(10-10) Th<sub>7</sub>Ni<sub>3</sub> surface (space group P6<sub>3</sub>mc), nonmagnetic calculation by GGA-PBE => γ<sub>surf</sub> 1.16 J m-2
ZnIn2O2Cl4 (space group C2/m) by vdW-DF-cx => calculated smallest direct gap 3.04 eV
zinc-doped GaSb with a dopant concentration of 10^17.3 cm⁻³, annealed at 700 °C after growth at 700 °C, an anion share of 0.5 and a hydrogen partial pressure of 10^−1 bar by VASP (PBEsol with hybrid band edges) (remark: in holes, at the solubility limit) => base-10 logarithm of the doping limit per cm³ 20.33
YRu<sub>2</sub>B<sub>2</sub> (space group Fddd) by GGA-PBE => cell volume per atom 14.4 Å³ per atom
Th<sub>3</sub>RhIr<sub>2</sub>Sn<sub>3</sub> (space group P-6) by r²SCAN => ρ 12.52 g/cm3, energy relative to competing phases 10 meV/atom, cohesive energy per atom 6.19 eV per atom, DOS(E<sub>F</sub>) 0.19 per eV per atom
defect chalcopyrite CdAl<sub>2</sub>S<sub>4</sub> (space group I-4) by r²SCAN+rVV10 => ΔH<sub>f</sub> -1.15 eV per atom
Y3GaPI (space group P3m1) by r²SCAN => ρ 5.13 g/cm3, energy relative to competing phases 150 meV/atom, cohesive energy per atom 4.48 eV per atom, DOS(E<sub>F</sub>) 0.74 per eV per atom
antifluorite Li<sub>2</sub>Te (space group Fm-3m), substitutional Sb on the Te site (Sb<sub>Te</sub>) by r²SCAN, against HSE06's band edges => donor energy level below the bottom of the conduction band 2.94 eV, dopant acceptor level above the valence band maximum 1.17 eV, ionisation energy of the defect's deepest level with respect to the closer band edge 1.17 eV